First-principles data

In6As2SbP3 (Cm)
functional: revPBE
remark: doubtful: it includes the strain energy of another functional's geometry
energy of formation: 0.02 eV per atom

monoclinic Ga2Al2GeO8 (C2/m)
functional: PBEsol
volume: 10.3 Å³ per atom

monoclinic HfSSe (C2/m), 2D sheet, layer count 1
functional: HSE06@PBE
ionization potential: 6.27 eV

hexagonal ordered Ge0.75Si0.25 (P63mc), (10-10) face, 13.9 Å film with H-terminated surfaces
functional: PW91
theoretical band gap: 0.63 eV

chromium tribromide, 2D sheet
functional: r2SCAN
theoretical band gap: 2.11 eV

tetragonal TiNbCu2 (P4mm)
functional: WC
remark: doubtful: it includes the strain energy of another functional's geometry
energy of formation: -0.01 eV per atom

cubic aluminum nitride (F-43m), (1 1 0) face, 9.3 Å thick film
functional: PBEsol
ionization potential: 5.68 eV
expt.: AlN (P63mc): ionisation energy 9.5 eV (air-exposed epitaxial film, unchanged after sputter and anneal, synchrotron ARUPS)

orthorhombic MgSn4GeO6 (Pmm2)
functional: rVV10
mean electron mass: 0.47 electron masses